Simulation summary

According to r²SCAN+D3(BJ)-ATM, Ba$_2$CdB$_2$O$_6$ (C2/m, monoclinic) has a lowest ω$_{opt}$(Γ) (< 0 if imaginary) of 84.86 1/cm, an average high-frequency dielectric constant of 3.378 and a polarization-averaged long-wavelength refractive index of 1.838.
According to LDA, CrFe$_4$Pd (F$\bar{4}$3m, cubic) has a theoretical band gap of 0.00 eV.
At the PBEsol+D3 level, tin carbide (P4$_2$/mnm, tetragonal) (-0.5% uniaxial strain parallel to [001]) (remark: doubtful: the pseudopotential, basis or grid may have caused an error) shows a theoretical E$_g$^dir of 1.729 eV.
At the rVV10 level, TiMoTaSe6 (P3m1) shows an elastic stiffness constant C$_{33}$ of 50.89 GPa, an elastic stiffness constant C$_{44}$ of 15.58 GPa and a Poisson's ratio from the Hill-averaged bulk and shear moduli of 0.244.
At the HSE06 level, Cu$_2$SiSe$_3$ (Imm2, orthorhombic) (lattice fixed to that of Cu$_2$SiS$_3$) shows a theoretical E$_g$^dir of 0.756 eV.
According to r²SCAN+rVV10, PtMnTe$_4$ (P2/m, monoclinic) (remark: not the ground state) has a density of electronic states g(E) within roughly 0.2 eV on either side of the Fermi level of 0.342 states/eV per atom, a spin polarization near the Fermi level of 57.03 % and a max. atomic spin moment m$_s$ of 3.861 μB.
According to HSE12s+SOC, RuPt$_2$Al$_4$ (R$\bar{3}$m, rhombohedral) (+1% uniaxial strain parallel to [0001]) has a theoretical band gap of 0.00 eV.
At the r²SCAN level, Ca6Cu2AuBi3 (Immm) shows a lowest ω$_{opt}$(Γ) (< 0 if imaginary) of 34.10 1/cm.
According to PBEsol, CsNa$_2$F$_3$ (Immm, orthorhombic) has a static dielectric constant of 7.3.
According to PBEsol, Al$_5$B$_2$P$_2$Sb$_5$ (R3m, rhombohedral) has a cell volume per atom of 23.5 Å³/atom.
According to PBEsol, RbZnGaBr$_6$ (P312, trigonal) (lattice fixed to that of RbZnInBr$_6$) (remark: without LO-TO splitting) has a maximum zone-center phonon frequency (no LO-TO splitting) of 203 1/cm.
At the LDA level, Al$_2$BiSbTe$_4$ (P2/m, monoclinic) (lattice fixed to that of Al$_2$BiAsTe$_4$) shows a lowest ω$_{opt}$(Γ) (< 0 if imaginary) of 36.47 1/cm.
According to HSE06, Sr$_4$SiGeO$_8$ (F222, orthorhombic) ([100], [001] shear strain component = +0.75%) has a mean nearest-neighbour (NN) spacing of 1.924 angstrom, a shortest O–X distance (X in the first shell) of 1.648 angstrom and a longest O–X distance (X = first-shell neighbor) of 1.758 angstrom.
According to GFN1-xTB (tight binding), Ga$_4$AlP$_3$As$_2$ (R3m, rhombohedral) ((10$\bar{1}$0)-plane biaxial strain: +1.5%) has a cell volume per atom of 23.1 Å³/atom.
At the HSE06 level, MgCd2BeSe4 (Pm) shows a theoretical E$_g$^dir of 2.307 eV.
According to BLYP, sodium yttrium oxide (P6$_3$/mmc, hexagonal) (-1% uniaxial strain parallel to [11$\bar{2}$0]) has an E$_{strained}$ − E$_{unstrained}$ of 0.925 meV/atom and a uniaxial stress (tension positive) of -1.999 GPa.